Q: What does r2SCAN+rVV10 give for CdNa$_3$K$_3$Br$_8$ [R-3m]?
A: The average Bader volume of K is 21.5 Å3, the average Bader volume of Na is 9.7 Å3, the average Bader volume of Cd is 17.4 Å3 and the average Bader volume of Br is 42.4 Å3.

Task: estimate the r2SCAN+rVV10 result for TaAg$_2$RbS$_4$ [Ama2].
Answer: average Bader volume of Rb 30.7 Å3, average Bader volume of Ag 22.1 Å3, average Bader volume of Ta 13.8 Å3 and average Bader volume of S 32.1 Å3

Task: estimate the DFT-r2SCAN result for AlCuSi [F-43m].
Answer: average Bader volume of Cu 18.5 Å3, average Bader volume of Al 6.8 Å3 and average Bader volume of Si 19.1 Å3

Q: What does DFT-r2SCAN give for CeLi$_3$Sb$_2$ [P-3m1]?
A: The average Bader volume of Li is 3.9 Å3, the average Bader volume of Ce is 23.8 Å3 and the average Bader volume of Sb is 50.8 Å3.

Q: What does DFT-r2SCAN give for hexagonal vanadium disilicide?
A: The average Bader volume of V is 9.6 Å3 and the average Bader volume of Si is 13.9 Å3.

Q: What does DFT-r2SCAN give for Sc2Ir2Ga [Immm]?
A: The average Bader volume of Sc is 10.7 Å3, the average Bader volume of Ir is 25.8 Å3 and the average Bader volume of Ga is 15.4 Å3.

Q: What does DFT-r2SCAN give for GdY3(PO4)4 [Cm]?
A: The average Bader volume of Gd is 13.5 Å3, the average Bader volume of Y is 11.8 Å3, the average Bader volume of P is 2.7 Å3 and the average Bader volume of O is 14.4 Å3.

Q: What does DFT-r2SCAN give for Sc$_6$As$_3$SeS$_2$ [C2/m]?
A: The average Bader volume of Sc is 11.0 Å3, the average Bader volume of As is 29.1 Å3, the average Bader volume of Se is 28.7 Å3 and the average Bader volume of S is 26.4 Å3.

Task: estimate the DFT-r2SCAN result for Ga$_3$ZnON$_3$ [P1].
Answer: average Bader volume of Zn 10.6 Å3, average Bader volume of Ga 9.3 Å3, average Bader volume of O 12.9 Å3 and average Bader volume of N 13.7 Å3

Task: estimate the DFT-r2SCAN result for Ga$_{12}$Pt$_7$Y$_2$ [P-6].
Answer: average Bader volume of Y 15.9 Å3, average Bader volume of Pt 23.2 Å3 and average Bader volume of Ga 13.4 Å3

Task: estimate the DFT-r2SCAN result for AlCoLa$_4$ [F-43m].
Answer: average Bader volume of La 28.6 Å3, average Bader volume of Co 24.1 Å3 and average Bader volume of Al 29.2 Å3

Task: estimate the DFT-r2SCAN result for MnNi6Sn [P-6m2].
Answer: average Bader volume of Mn 10.8 Å3, average Bader volume of Ni 11.8 Å3 and average Bader volume of Sn 14.7 Å3

Task: estimate the r2SCAN+rVV10 result for C10H11CoNO8 [P21, #4].
Answer: average Bader volume of N 10.6 Å3, average Bader volume of H 3.7 Å3, average Bader volume of Co 9.3 Å3, average Bader volume of C 8.1 Å3 and average Bader volume of O 15.5 Å3

Q: What does r2SCAN+rVV10 give for Ruddlesden-Popper Zr$_2$Ba$_3$S$_7$ [I4/mmm]?
A: The average Bader volume of Ba is 27.7 Å3, the average Bader volume of Zr is 11.9 Å3 and the average Bader volume of S is 30.3 Å3.

Task: estimate the DFT-r2SCAN result for CuPdNiTi [I-4m2].
Answer: average Bader volume of Ti 9.3 Å3, average Bader volume of Ni 13.0 Å3, average Bader volume of Pd 17.0 Å3 and average Bader volume of Cu 12.4 Å3

Q: What does DFT-r2SCAN give for Pd$_9$Ca$_2$Ba [R-3m]?
A: The average Bader volume of Ba is 23.1 Å3, the average Bader volume of Ca is 13.5 Å3 and the average Bader volume of Pd is 19.7 Å3.